First-principles data

Q: What does GW (G0W0 from r²SCAN) give for S₅SeTi₃ (R3, rhombohedral) (lattice fixed to that of Zr₃SeS₅)?
A: The calculated band gap Eg is 1.2 eV.

Q: What does HSE06 give for Pb4SnS3Se2 (Imm2)?
A: The calculated min. direct gap is 0.538 eV.

Task: estimate the PBEsol result for CNbZr₂ (Cmcm, orthorhombic) (+3% biaxial strain in (010), no Poisson relaxation).
Answer: density of states within about 0.2 eV of the Fermi energy 0.970 states/eV per atom, strain energy 31.69 meV/atom and mean in-plane stress σ∥ (positive = tensile) 9.631 GPa

Q: What does PBEsol give for V4SnC2Se (P-6m2)?
A: The density of states within about 0.2 eV of the Fermi energy is 0.728 states/eV per atom, the Hill shear modulus is 95.02 GPa, the isotropic Young's modulus in the Voigt–Reuss–Hill (VRH) scheme is 241.7 GPa, the elastic stiffness coefficient c11 is 289.4 GPa, the elastic stiffness coefficient c12 is 87.84 GPa and the elastic stiffness coefficient c13 is 135.9 GPa.

Q: What does PET-MAD-S 1.6 (machine-learned potential) give for H₆LiNa₂Rh (P3̄m1, trigonal) (biaxial ε∥ = -1.6%, (0001) plane)?
A: The volume per atom is 11 Å³/atom.

Task: estimate the r2SCAN result for ordered CaAs₀.₂₅P₂.₇₅ (P1, triclinic) (+2% biaxial strain in (100), no Poisson relaxation).
Answer: frequency of the lowest Γ-point optical mode (negative values denote imaginary frequencies) 53.60 cm-1, mean clamped-ion dielectric constant 8.981 and mean long-wavelength refractive index 2.997

Q: What does MACE-MPA-0 (machine-learned potential) give for Cd₂MgTe₃ (Cmc2₁, orthorhombic)?
A: The volume per atom is 36 Å³/atom.

Q: What does r2SCAN give for LuBiV2O8 (I-4) (remark: doubtful)?
A: The directional harmonic mean hole mass ⟨1/mh*⟩⁻¹ is 1.594 m_0.